r2SCAN meta-GGA run on Rb₃Y₂InO₆ [C2/m] finished: electron effective mass = 0.42 mₑ
r2SCAN meta-GGA run on La₂InO₂ [I4/mmm] finished: band-gap shift per unit pressure = 17.1 meV/GPa, computed dE_g/d ln V = -0.94 eV, computed slope of the minimum direct gap vs. ln(V/V_0) = -0.34 eV, slope of ln(magnetic moment) vs. ln(volume) = 0.05, B = 54.8 GPa
r2SCAN+U run on double perovskite Ca₂FeSbO₆ finished: number of electrons in occupied 2p states per O atom = 5.2, centre of gravity of the occupied O 2p states with respect to the top of the valence band = -2.23 eV
r2SCAN+rVV10 shifted to the HSE06 gap run on C14H15ClN2O [P-1] finished: long-wavelength limit of the optical refractive index n_∞ = 1.90, high-frequency dielectric constant ε_∞ = 3.61, refractive index at 589 nm = 2.02, optical birefringence (λ → ∞) = 0.527, birefringence at 589 nm = 0.643, reciprocal dispersive power = 6.7